Formula & Case & Method & Remark & Binding energy (positive if bound) relative to 2 separate atoms of interstitial H 5.8 Å into the amorphous HfO2 (Fermi level at the VBM of amorphous HfO2) [eV] & Binding energy (positive if bound) relative to 2 separate atoms of interstitial H 5.8 Å into the amorphous HfO2 (Fermi level at mid-gap of amorphous HfO2) [eV] \\
\hline
missing O atom with 2 H atoms added, near the boundary of amorphous HfO₂ on amorphous Al₂O₃ & 0.1 angstroms inside the Al₂O₃ (amorphous) from interface 1 & DFT-HSE06 & one site in one model; the defect moves or rebonds away from this site; a lower structure may be missing; the passivant doesn't stay bonded at the defect; its depth differs with its charge; not checked against measurements & -1.49 & -1.49 \\